First-principles data

RPBE on rescaled r2SCAN geometries predicts that an unsupported 0.66-nm-thick nanosheet with (112) faces, made of niobium monophosphide (I41md, #109) (asymmetric slab of 6 atomic layers, ordered N adlayer (3.4 atoms/nm²) on the Nb-terminated top surface) (remark: functionals differ widely on its moments) has a max. site magnetic moment of 0.00 μ_B.